DFT results

crystal & space group & system & theory & result \\
\hline
Al$_{3}$PSb$_{2}$ & Imm2 & +1.5% isotropic strain within the (001) plane & PET-OMat-S (machine-learned potential) & strain energy E$_{s}$ 3.302 meV atom⁻¹; average in-plane stress (tensile positive) 1.290 GPa \\
Sc$_{3}$GeSe$_{2}$ & Immm & +3% axial strain in the [100] direction & DFT (LDA) & mean atomic volume 20 Å³/atom \\